DFT results

crystal & case & functional & remark & energy relative to AcBbA BaAcB stacking [meV per unit cell] & interlayer spacing between the facing atomic planes [Å] \\
\hline
bilayer of α-In2Se3-type Al2Te3 (fourfold side down) on α-In2Se3-type Al2Te3 (fourfold side up) with its upper layer shifted 1/6 of the cell's long diagonal from AcBbA AcCbA stacking & sites lettered from the bottom, anions in capitals, AcBbA BaAcB is at 1/3 & r2SCAN+rVV10 & not checked against measurements & 44.80 & 3.931 \\